DFT results

We ran r²SCAN on a Sr17CaCu18P18(01-11) slab (P-3m1) and found that its E_surf is 1.05 J/m^2.